Formula & Symmetry & Case & Theory & Theoretical E_gap [eV] \\
\hline
intermetallic IrPt3Ni3 & R-3 & - & r2SCAN & 0.00 \\
NbK3O2S2 & Fmm2 & - & DSH & 5.75 \\
intermetallic Fe3PtNi3 & I4mm & - & r2SCAN & 0.00 \\
Ru2Si (ruthenium silicide) & C2/m & - & HSE06 & 0.00 \\
AlCdZnAgS4 & I-4 & - & r2SCAN-L & 1.86 \\
Ir2Ni & Immm & (001) surface, 11.7 Å film & HSE06 & 0.00 \\
Sn3TeO4Br2 & Amm2 & - & PBEsol & 0.80 \\
Ge2SeTe & R3m & isolated sheet, 1L nanosheet & LDA+SOC & 0.46 \\